Formula, Case, Theory, Remark, Theoretical bandgap energy [eV]
elemental iron, "(110) film, around 11 angstroms thick, outermost iron swapped out for iridium", PBEsol, doubtful, 0.00